crystal  space group  case  method  remark  result
Ce-Pd-In compound CePdIn₄  Cmcm  (110) surface plane, 4.4 Å thick  PBEsol+D3(BJ)  doubtful: it includes the strain energy of another functional's geometry  surface formation energy 1.41 J/m2
hafnium molybdate  -  two-dimensional crystal  HSE12  -  E_vac − E_VBM 10.31 eV